First-principles data

- silicon-I, C(Si)–Sn(Si) pair, charge 0: DFT-r2SCAN (remark: such values missed their lab check; one k-point can split like atoms by about 0.3 eV; the frozen core may make Si's shifts 10 to 20% too large) ΔE_B(Si 2p) relative to the perfect crystal (initial state, mean of 3 atoms 2.5 Å from the defect centre) 0.57 eV, ΔE_B(Si 2p) relative to the perfect crystal (initial state, mean of 3 atoms 3.2 Å from the defect centre) -0.05 eV, ΔE_B(Si 2p) relative to the perfect crystal (initial state, mean of 6 atoms 3.9 Å from the defect centre) 0.07 eV, ΔE_B(Si 2p) relative to the perfect crystal (initial state, mean of 3 atoms 4.6 Å from the defect centre) -0.02 eV
- 4H-silicon carbide, O(i)–O(i) pair, 4H polytype, charge -2: DFT-r2SCAN (remark: such values missed their lab check; the frozen core may make Si's shifts 10 to 20% too large) Si 2p binding energy shift relative to defect-free bulk in the initial-state approximation (single atom 1.3 Å from the defect centre) -0.77 eV, Si 2p binding energy shift relative to defect-free bulk in the initial-state approximation (single atom 2.1 Å from the defect centre) -0.82 eV, ΔE_B(Si 2p) relative to the perfect crystal (initial state, mean of 2 atoms 2.7 Å from the defect centre) -0.63 eV, ΔE_B(Si 2p) relative to the perfect crystal (initial state, mean of 2 atoms 2.8 Å from the defect centre) -0.83 eV, Si 2p binding energy shift relative to defect-free bulk in the initial-state approximation (single atom 3.2 Å from the defect centre) -0.35 eV, Si 2p binding energy shift relative to defect-free bulk in the initial-state approximation (single atom 3.9 Å from the defect centre) -0.86 eV
- alpha-quartz silica (space group P3221), S(O)–V(Si) pair, charge -2: DFT-r2SCAN (remark: such values missed their lab check; the frozen core may make Si's shifts 10 to 20% too large) Si 2p binding energy shift relative to defect-free bulk in the initial-state approximation (single atom 1.9 Å from the defect centre) -1.66 eV, Si 2p binding energy shift relative to defect-free bulk in the initial-state approximation (single atom 2.4 Å from the defect centre) -1.68 eV, Si 2p binding energy shift relative to defect-free bulk in the initial-state approximation (single atom 3.4 Å from the defect centre) -1.46 eV, Si 2p binding energy shift relative to defect-free bulk in the initial-state approximation (single atom 3.6 Å from the defect centre) -3.09 eV